| Formula | Space group | Case | Method | Bulk modulus K [GPa] |
|---|---|---|---|---|
| Cu1 Se3 Ta1 | Amm2 | - | PET-OMAD-S (machine-learned potential) | 73 |
| TiV3O8 | P2/m | - | SevenNet-0 (machine-learned potential) | 223 |
| scandium tantalate | Cmmm | - | DFT (PBE) | 187 |
| ordered YSc$_{1.5}$Al$_{0.5}$N$_3$ | Cm | - | PET-OMAD-S (machine-learned potential) | 180 |
| Ga2 N3 Sc1 | Imm2 | - | r2SCAN meta-GGA | 175 |
| Au1 Cl4 Na3 | I4/mmm | - | PET-OMat-S (machine-learned potential) | 29 |
| Ba2 Co2 F2 O1 S2 | I4/mmm | - | PET-OMat-S (machine-learned potential) | 67 |
| Ca2 La1 O6 Ru1 | R$\bar{3}$ | on the lattice of Ba2LaRuO6 | DFT (PBEsol) | 71 |